Calculated properties

[DFT-r2SCAN] Sc3Hf2ZrN6 (No. 12): elastic constant C44 = 185 GPa, elastic constant C55 = 184 GPa, elastic constant C66 = 183 GPa, elastic constant C15 = -10.2 GPa, elastic constant C25 = 9.9 GPa, elastic constant C35 = 0.2 GPa
[r2SCAN+rVV10] SrAg2(CO3)2 (No. 147) (remark: elastically unstable): elastic constant C11 = 111 GPa, elastic constant C12 = 68.9 GPa, elastic constant C13 = 33.8 GPa, elastic constant C33 = 41.2 GPa, elastic constant C44 = -8.5 GPa, elastic constant C14 = -4.9 GPa
[DFT-r2SCAN] PdCuZn4 (No. 12): elastic constant C11 = 166 GPa, elastic constant C12 = 126 GPa, elastic constant C13 = 91.1 GPa, elastic constant C22 = 134 GPa, elastic constant C23 = 127 GPa, elastic constant C33 = 170 GPa
[DFT-r2SCAN] Ag2NiCr2S6 (No. 12): elastic constant C44 = 2.6 GPa, elastic constant C55 = 7.5 GPa, elastic constant C66 = 41.3 GPa, elastic constant C15 = 7.4 GPa, elastic constant C25 = 3.4 GPa, elastic constant C35 = 28.3 GPa